DFT results

Crystal, Space group, System, Method, E_form [eV/atom]
Ba4LaIn2HfO10, P4/mmm, spin polarization neglected, DFT (r2SCAN), -2.9